{"formula": "InGaZnO4 in the amorphous state", "case": "O atom (bonded to 2 In, 1 Ga and 1 Zn; 3.75 Å from the defect) at an O vacancy holding one H (charge +1; as H on metal; the missing O was bonded to 1 In and 3 Ga; nearest metals Ga at 2.0 Å, Ga at 2.3 Å, Ga at 2.4 Å, In at 2.5 Å and Ga at 3.7 Å)", "xc": "HSE06 on r2SCAN geometries", "remark": "such values missed their lab check; a learned potential made the glass; the sign means little, as η is near 1", "oxygen-17 quadrupolar coupling C_Q [MHz]": 2.67}
{"formula": "amorphous InGaZnO_x (In/Ga/Zn molar ratio 10/1/1)", "case": "O atom (bonded to 2 In and 1 Ga; 3.97 Å from the defect) at interstitial H (charge -1; as a hydroxyl; nearest metals In at 2.6 Å, In at 2.6 Å, In at 2.6 Å, In at 2.7 Å and In at 3.4 Å)", "xc": "LAK on r2SCAN geometries", "remark": "such values missed their lab check; a learned potential made the glass; it may ionize in a larger cell; metals trap two of the electrons, and in HSE06 such forms are almost never as stable as charge +1", "oxygen-17 quadrupolar coupling C_Q [MHz]": 4.24}
{"formula": "amorphous InGaZnO_x (In/Ga/Zn molar ratio 1/3/6)", "case": "O atom (bonded to 2 Ga and 1 Zn; 3.79 Å from the defect) at an O vacancy (charge 0; the missing O was bonded to 1 In, 1 Ga and 1 Zn; nearest metals Ga at 1.7 Å, In at 1.8 Å, Zn at 2.5 Å, Zn at 3.3 Å and Zn at 3.5 Å)", "xc": "LAK on r2SCAN geometries", "remark": "such values missed their lab check; a learned potential made the glass", "oxygen-17 quadrupolar coupling C_Q [MHz]": 4.88}
{"formula": "amorphous In-Ga-Zn oxide (In:Ga:Zn = 5:1:3)", "case": "O atom (bonded to 4 In; 3.89 Å from the defect) at an O vacancy (charge 0; the missing O was bonded to 3 In and 1 Ga; nearest metals In at 2.0 Å, In at 2.1 Å, In at 2.3 Å, Ga at 2.6 Å and In at 3.5 Å)", "xc": "r2SCAN", "remark": "such values missed their lab check; a learned potential made the glass; it may ionize in a larger cell", "oxygen-17 quadrupolar coupling C_Q [MHz]": 2.37, "asymmetry parameter of the nuclear quadrupole interaction": 0.72}
{"formula": "amorphous In-Ga-Zn oxide (In:Ga:Zn = 1:3:2)", "case": "O atom (bonded to 2 Ga and 1 Zn; 2.63 Å from the defect) at an O vacancy holding one H (charge +1; as H on metal; the missing O was bonded to 2 Ga and 1 Zn; nearest metals Ga at 1.7 Å, Zn at 1.9 Å, Ga at 2.1 Å, Ga at 2.9 Å and In at 3.5 Å)", "xc": "r2SCAN", "remark": "such values missed their lab check; a learned potential made the glass", "oxygen-17 quadrupolar coupling C_Q [MHz]": 4.65, "asymmetry parameter of the nuclear quadrupole interaction": 0.67}
{"formula": "amorphous ternary oxide containing gallium and zinc in a mole ratio of 1 to 2", "case": "O atom (bonded to 4 Zn at 1.93 to 2.27 Å), quenched sample no. 1, free of defects", "xc": "r2SCAN", "remark": "such values missed their lab check; a learned potential made the glass", "oxygen-17 quadrupolar coupling C_Q [MHz]": 5.02, "asymmetry parameter of the nuclear quadrupole interaction": 0.28}
{"formula": "amorphous InGaZnO_x (In/Ga/Zn molar ratio 1/2/1)", "case": "O atom (bonded to 1 In and 2 Ga; 2.65 Å from the defect) at an O vacancy (charge +2; the missing O was bonded to 2 In and 1 Ga; nearest metals In at 2.4 Å, Ga at 2.6 Å, Ga at 2.8 Å, In at 3.0 Å and Ga at 3.2 Å)", "xc": "r2SCAN", "remark": "such values missed their lab check; a learned potential made the glass", "oxygen-17 quadrupolar coupling C_Q [MHz]": 4.35, "asymmetry parameter of the nuclear quadrupole interaction": 0.21}
{"formula": "amorphous InGaZnO_x (In/Ga/Zn molar ratio 3/1/1)", "case": "O atom (bonded to 2 In and 2 Zn at 2.01 to 2.21 Å), quenched sample no. 2, free of defects", "xc": "r2SCAN with semicore states", "remark": "such values missed their lab check; a learned potential made the glass", "oxygen-17 quadrupolar coupling C_Q [MHz]": -2.37}
{"formula": "amorphous In2O3", "case": "O atom (bonded to 3 In; 3.87 Å from the defect) at interstitial H (charge +1; as a hydroxyl; nearest metals In at 2.9 Å, In at 2.9 Å, In at 2.9 Å, In at 3.1 Å and In at 3.1 Å)", "xc": "r2SCAN", "remark": "such values missed their lab check; a learned potential made the glass; the sign means little, as η is near 1", "oxygen-17 quadrupolar coupling C_Q [MHz]": 4.67, "asymmetry parameter of the nuclear quadrupole interaction": 0.98}
{"formula": "amorphous InGaZnO_x (In/Ga/Zn molar ratio 4/2/3)", "case": "O atom (bonded to 1 In and 2 Ga; 2.76 Å from the defect) at interstitial H (charge -1; as a hydroxyl; nearest metals Ga at 2.2 Å, Zn at 2.2 Å, Ga at 2.5 Å, Zn at 2.6 Å and In at 3.1 Å)", "xc": "r2SCAN", "remark": "such values missed their lab check; a learned potential made the glass; metals trap two of the electrons, and in HSE06 such forms are almost never as stable as charge +1; includes a lasting rearrangement of the glass", "oxygen-17 quadrupolar coupling C_Q [MHz]": 6.03, "asymmetry parameter of the nuclear quadrupole interaction": 0.10}
{"formula": "amorphous ternary oxide containing gallium and zinc in a mole ratio of 5 to 1", "case": "O atom (bonded to 3 Ga; 3.57 Å from the defect) at an O vacancy holding one H (charge -1; as H on metal; the missing O was bonded to 2 Ga and 1 Zn; nearest metals Ga at 1.2 Å, Ga at 1.8 Å, Zn at 2.5 Å, Ga at 3.3 Å and Ga at 3.3 Å)", "xc": "r2SCAN", "remark": "such values missed their lab check; a learned potential made the glass; metals trap two of the electrons, and in HSE06 such forms are almost never as stable as charge +1", "oxygen-17 quadrupolar coupling C_Q [MHz]": 5.25, "asymmetry parameter of the nuclear quadrupole interaction": 0.32}
{"formula": "amorphous InGaZnO_x (In/Ga/Zn molar ratio 5/1/6)", "case": "O atom (bonded to 1 In, 1 Ga and 2 Zn at 1.82 to 2.32 Å), quenched sample no. 1, free of defects", "xc": "r2SCAN with semicore states", "remark": "such values missed their lab check; a learned potential made the glass", "oxygen-17 quadrupolar coupling C_Q [MHz]": -2.25}